## Ru-substituting Mn at the [001] symmetric tilt Σ5 (310) grain boundary in CsCl-type RuAl, X_Ru substitutional at the GB, distance to GB plane 0.6 Å, one X atom per 0.84 nm²
DFT-r2SCAN results
remark: not checked against measurements
segregation energy E_seg (zero: solute substituting in bulk RuAl, negative: bound): 0.20 eV